Methoxo(methyl)bis(methylcyclopentadienyl)hafnium adsorbed on a full inhibitor layer of aniline (bound by aniline → C6H6N* + ½ H2; 2.7 per nm²) on clean (110) surface of tungsten (1.48 nm² cell) was studied in rev-vdW-DF2//r2SCAN+rVV10 (remark: not checked against measurements), where its energy change on adsorption of the intact molecule (negative if bound) equals -0.86 eV.
Within transition-state theory on HSE06-D3(BJ)//r2SCAN+rVV10, the reaction Ru(tmm)(CO)3 → Ru(tmm)(CO)2* + CO (Ru(tmm)(CO)3 = tricarbonyl(trimethylenemethane)ruthenium) at a full inhibitor layer of butanethiol (bound by BuSH + OH* → C4H9S* + H2O; 5.7 per nm²) on OH-terminated wz-CoO(0001), 5.7 bridge-bonded OH per nm², a model for cobalt's native oxide (1.40 nm² cell, gas at 10 Pa) (remark: not checked against measurements; a structure isn't fully relaxed; from a constrained structure, not a true saddle; with estimated vibrations) is found to have a common logarithm of the forward reaction rate coefficient (per second, from the adsorbed state) at 250 °C of -72.7.
Within transition-state theory on rev-vdW-DF2//r2SCAN+rVV10, the reaction MoOCl4 → MoOCl3* + Cl* on aminated (001) surface of monoclinic HfO2 with bridging NH2 and OH densities of 3.8 and 3.8 nm⁻², respectively (1.06 nm² cell, gas at 10 Pa) (remark: this method missed its lab check on sticking probabilities; the product can fall back, so it assumes a further step that takes 1 s; the saddle may be that of another motion; the slab has a lower form) is found to have a log10(r_net / s⁻¹) per site at 150 °C, competing reactions neglected of 0.0, a log10(r_net / s⁻¹) per site at 250 °C, competing reactions neglected of -2.7, a log10(r_net / s⁻¹) per site at 350 °C, competing reactions neglected of -4.5 and a log10(r_net / s⁻¹) per site at 450 °C, competing reactions neglected of -5.8.
The reaction [C4H9S]* + Mo(CO)6 → [C4H9S]Mo(CO)5* + CO at a full inhibitor layer of butanethiol (bound by BuSH → C4H9S* + ½ H2; 5.6 per nm²) on bare TiN(100) slab (1.78 nm² cell, gas at 10 Pa) was studied in transition-state theory on optB88-vdW//r2SCAN+rVV10 (remark: not checked against measurements; from a constrained structure, not a true saddle; the reference layer relaxed to a lower form; with estimated vibrations), where its lg of the reactive collision probability at the surface at 250 °C equals -52.3.
The reaction O-[C3H9Si]* + Mo(MeCp)(CO)2(NO) → O-Mo(CO)2(NO)* + [C3H9Si]MeCp (Mo(MeCp)(CO)2(NO) = dicarbonyl(methylcyclopentadienyl)(nitrosyl)molybdenum) at a full inhibitor layer of (dimethylamino)trimethylsilane (bound by SiMe3(NMe2) + H* → SiC3H9* + C2H7N; 2.8 per nm²), less one molecule per cell, on amorphous SiO2 surface with an OH density of 4.1 nm⁻² (1.45 nm² cell, gas at 10 Pa) was studied in transition-state theory on rev-vdW-DF2//r2SCAN+rVV10 (remark: not checked against measurements; a higher saddle may lie on the way; an unconfirmed saddle; one patch of a glass that a learned potential made; the slab has a lower form; with estimated vibrations), where its common logarithm of the forward reaction rate coefficient (per second, from the adsorbed state) at 250 °C equals -23.2.
Within transition-state theory on optB88-vdW//r2SCAN+rVV10, tricarbonyl(trimethylenemethane)ruthenium adsorbed on a full inhibitor layer of p-toluidine (bound by toluidine → C7H8N* + ½ H2; 1.9 per nm²), less one molecule per cell, on clean (0001) surface of ruthenium (1.57 nm² cell, gas at 10 Pa) (remark: not checked against measurements; with estimated vibrations) is found to have a log10 of the equilibrium fractional coverage of the molecular (non-dissociated) precursor state at 250 °C, ignoring its reactions of 0.0.
The reaction C5H14NSi* → CH2* + C4H12NSi* at a full inhibitor layer of (dimethylamino)trimethylsilane (bound by SiMe3(NMe2) → SiC5H14N* + ½ H2; 2.0 per nm²) on clean (110) surface of molybdenum (1.54 nm² cell) was studied in transition-state theory on r2SCAN+rVV10 (remark: this method missed its lab check on layers' densities and losses; with estimated vibrations), where its Arrhenius Ea of the forward reaction at 250 °C equals 0.26 eV, its log10(A/s⁻¹) for the forward reaction at 250 °C equals 12.5, its log10 of the forward rate constant in s⁻¹ at 250 °C equals 10.1 and its log10 of the one-way (forward) rate per site in s⁻¹ at 250 °C, with no reverse reaction equals 10.1.
Within transition-state theory on rev-vdW-DF2//r2SCAN+rVV10, the reaction O-H* + AsH3 → O-AsH2* + H2 (with that O pulled off the surface in the product's settled form, so that the unit has no bond to the surface) on amorphous Al2O3 surface with an OH density of 7.2 nm⁻² (1.11 nm² cell, gas at 10 Pa) (remark: this method missed its lab check on sticking probabilities; a lower path may exist; a product has no bond to the surface, and might desorb; includes a surface proton's move; one patch of a glass that a learned potential made; the slab has a lower form) is found to have a base-10 logarithm of the reverse rate coefficient in s⁻¹ at 250 °C of -0.2.
Within rev-vdW-DF2//r2SCAN+rVV10, the reaction MoCl5 → MoCl4* + Cl* at a full inhibitor layer of (dimethylamino)trimethylsilane (bound by SiMe3(NMe2) → SiC5H14N* + ½ H2; 2.0 per nm²) on clean (111) surface of rhodium (0.99 nm² cell) (remark: not checked against measurements; its electronic state is in doubt; r2SCAN+rVV10's magnetism here may be an artefact; the inhibitors move aside, over an unknown barrier) is found to have an energy change of reaction from isolated reactants to adsorbed products of -3.11 eV.
The reaction Ru(EtCp)2 → C14H17Ru* + H* (by C-H scission; Ru(EtCp)2 = bis(ethylcyclopentadienyl)ruthenium) at a full inhibitor layer of aniline (bound by aniline → C6H6N* + H*; 2.7 per nm²), less one molecule per cell, on clean NiSi(010) (Pnma setting, b the shortest axis) (1.13 nm² cell) was studied in r2SCAN+rVV10 (remark: not checked against measurements; crowded by its periodic images; the slab has a lower form), where its surface reaction barrier starting from the adsorbed state equals 1.39 eV.
The reaction Si-H* + MoOCl4 → Si-Cl* + MoHOCl3 on Si(100)-(2×1), with one NH2 and one H on each dimer, and every NH2 on the same side of the row (1.18 nm² cell) was studied in optB88-vdW//r2SCAN+rVV10 (remark: r2SCAN+rVV10 missed its lab check on barriers), where its transition-state energy referenced to the reactants at infinite separation equals -0.65 eV.
Within transition-state theory on r2SCAN+rVV10, MoF6 adsorbed on theta-TaN(0001), NH-terminated, with NH filling all sites of the next N layer (0.89 nm² cell, gas at 10 Pa) (remark: not checked against measurements; includes a rearrangement of the surface) is found to have a log10 of the equilibrium fractional coverage of the molecular (non-dissociated) precursor state at 250 °C, ignoring its reactions of 0.0.